Compound & Symmetry & System & Theory & Remark & Result \\
\hline
AgPN$_2$ & I$\bar{4}$2d & - & PBEsol & - & K$_0$ 199 GPa \\
CsNa$_2$Au$_3$Bi$_2$ & R$\bar{3}$m & - & PBEsol & doubtful: it relaxed to a cell whose proportions differ from the given one's by over 8% & elastic constant C$_{44}$ 20.55 GPa; isotropic Poisson ratio (VRH) 0.264; longitudinal wave speed c$_L$ in a polycrystal 2.043 km s⁻¹; S-wave velocity of the polycrystalline material 1.157 km s⁻¹; elastic Debye temperature θ$_D$ 125.5 K \\
trigonal AgC$_2$N$_3$ & P3$_1$21 & +2.25% shear, axes [0001] and [11$\bar{2}$0] & HISS & - & calculated minimum direct band gap 5.224 eV \\
NaAl$_2$S$_3$I & Cm & - & optB88-vdW & doubtful & m$_e$* 0.41 m₀ \\